compound; space group; functional; remark; bulk over shear modulus; longitudinal sound speed [km/s]; transverse sound speed [km/s]; mean sound speed [km/s]; Debye temperature [K]; minimum lattice thermal conductivity [W/(m K)]
Ca2TiNbO6; P21/m, monoclinic; r²SCAN+U; -; 1.88; 8.02; 4.47; 4.98; 649; 1.8
Zr6GaTe; I4/mmm, tetragonal; r2SCAN meta-GGA; metallic, and in good metals electrons carry most of the heat; 2.63; 4.68; 2.35; 2.64; 282; 0.67
GeSi2Se6; C2/c, monoclinic; r²SCAN+rVV10; -; 1.54; 3.44; 2.03; 2.25; 226; 0.48
Sc4Ir5In; P4/mmm, tetragonal; r2SCAN meta-GGA; metallic, and in good metals electrons carry most of the heat; 2.26; 4.83; 2.55; 2.85; 333; 0.85